Calculated properties

Mo(110) with adsorbed SiF2(CH3)2
functional: detailed balance with unit sticking on r²SCAN+rVV10//rev-vdW-DF2
remark: the same calculation in rev-vdW-DF2 missed its lab check on binding energies
log10 of the desorption rate constant in s⁻¹ (200 °C): 10.1
log10 of the desorption rate constant in s⁻¹ (300 °C): 11.0
log10 of the desorption rate constant in s⁻¹ (400 °C): 11.6